First-principles data

| Crystal | System | Method | Remark | Result |
|---|---|---|---|---|
| a free-standing (101) film of 5 cation layers cut from tetragonal (P42/nmc) HfO2 | indexed on a 3.6 × 3.6 × 5.2 Å cell, with 5 H2O taken up on each face per 45 Å² cell | r²SCAN+rVV10 | not checked against measurements; it may have no barrier to the lower form; only metastable | surface relaxation of the metal-layer spacing d_1,2 compared with the bulk crystal (first layer outermost, mean of both surfaces) 0.9 %; surface relaxation of the metal-layer spacing d_2,3 compared with the bulk crystal (first layer outermost, mean of both surfaces) 0.2 % |
| unsupported (011) nanosheet comprising 4 cationic layers of orthorhombic Pca21-ZrO$_2$ | polarization along c, 1 F⁻ adsorbed on the positive surface and 1 O replaced by F on the negative surface per 38 Å² cell | r²SCAN+rVV10 | not checked against measurements | deviation of the cation interplanar spacing d_1,2 from its bulk value (planes indexed from the surface with positive polarization charge) -24.1 %; deviation of the cation interplanar spacing d_2,3 from its bulk value (planes indexed from the surface with positive polarization charge) 15.1 %; deviation of the cation interplanar spacing d_3,4 from its bulk value (planes indexed from the surface with positive polarization charge) -13.1 % |
| unsupported (011) nanosheet comprising 12 cationic layers of orthorhombic Pca21-Hf$_{0.5}$Zr$_{0.5}$O$_2$ | spontaneous polarization along c, Hf and Zr on alternating atomic planes, 1 × 2 lateral cell, positive face gains and negative face loses 1 O²⁻ per 75 Å² | r²SCAN+rVV10 | not checked against measurements | deviation of the cation interplanar spacing d_1,2 from its bulk value (planes indexed from the surface with positive polarization charge) -16.6 %; deviation of the cation interplanar spacing d_2,3 from its bulk value (planes indexed from the surface with positive polarization charge) 4.8 %; deviation of the cation interplanar spacing d_3,4 from its bulk value (planes indexed from the surface with positive polarization charge) -2.2 %; deviation of the cation interplanar spacing d_4,5 from its bulk value (planes indexed from the surface with positive polarization charge) 0.6 %; deviation of the cation interplanar spacing d_5,6 from its bulk value (planes indexed from the surface with positive polarization charge) -0.7 %; deviation of the cation interplanar spacing d_6,7 from its bulk value (planes indexed from the surface with positive polarization charge) 0.4 % |
| 12-cation-layer α-Al$_2$O$_3$(10$\bar{1}$0) slab (corundum, R$\bar{3}$c) in vacuum | indices for (a, b, c) = (4.8, 4.8, 13.0) Å, 6 H$_2$O(ads) per 62 Å² on each side | r²SCAN+rVV10 | not checked against measurements | surface relaxation of the metal-layer spacing d_1,2 compared with the bulk crystal (first layer outermost, mean of both surfaces) 2.4 %; surface relaxation of the metal-layer spacing d_2,3 compared with the bulk crystal (first layer outermost, mean of both surfaces) -1.3 %; surface relaxation of the metal-layer spacing d_3,4 compared with the bulk crystal (first layer outermost, mean of both surfaces) 0.7 %; surface relaxation of the metal-layer spacing d_4,5 compared with the bulk crystal (first layer outermost, mean of both surfaces) -0.3 %; surface relaxation of the metal-layer spacing d_5,6 compared with the bulk crystal (first layer outermost, mean of both surfaces) 0.3 %; surface relaxation of the metal-layer spacing d_6,7 compared with the bulk crystal (first layer outermost, mean of both surfaces) -0.2 % |
| 10-cation-layer free-standing (110) slab of NaCl-type MgO (Fm-3m) | 2 adsorbed NH$_3$ per face in a 2×2 cell (50 Å²) | r²SCAN+rVV10 | not checked against measurements | surface relaxation of the metal-layer spacing d_1,2 compared with the bulk crystal (first layer outermost, mean of both surfaces) -2.7 %; surface relaxation of the metal-layer spacing d_2,3 compared with the bulk crystal (first layer outermost, mean of both surfaces) 0.9 %; surface relaxation of the metal-layer spacing d_3,4 compared with the bulk crystal (first layer outermost, mean of both surfaces) -0.1 %; surface relaxation of the metal-layer spacing d_4,5 compared with the bulk crystal (first layer outermost, mean of both surfaces) 0.0 %; surface relaxation of the metal-layer spacing d_5,6 compared with the bulk crystal (first layer outermost, mean of both surfaces) 0.1 % |
| free-standing (100) film of 5 cation layers cut from body-centred tetragonal (P42/mnm) AlN | indices in the a, b, c = 5.3, 5.3, 3.1 Å setting, adsorbate-free | r²SCAN+rVV10 | this method missed its lab check | surface relaxation of the metal-layer spacing d_1,2 compared with the bulk crystal (first layer outermost, mean of both surfaces) -5.3 %; surface relaxation of the metal-layer spacing d_2,3 compared with the bulk crystal (first layer outermost, mean of both surfaces) -1.3 % |
| free-standing TiO$_2$(101) thin film (rutile, P42/mnm, 6 cation layers) | 2 adsorbed HF per face in a 2×1 cell (50 Å²) | r²SCAN+rVV10 | not checked against measurements | surface relaxation of the metal-layer spacing d_1,2 compared with the bulk crystal (first layer outermost, mean of both surfaces) -1.3 %; surface relaxation of the metal-layer spacing d_2,3 compared with the bulk crystal (first layer outermost, mean of both surfaces) 1.8 %; surface relaxation of the metal-layer spacing d_3,4 compared with the bulk crystal (first layer outermost, mean of both surfaces) -1.4 % |